First-principles data

* Na$_{2}$O$_{6}$PuTl$_{3}$ (space group C2/m): r²SCAN distance to the next valence band of its spin 0.30 eV
* CdCl$_{6}$NaV (space group P$\bar{3}$1c): r²SCAN+U+rVV10 distance to the next valence band of its spin 0.00 eV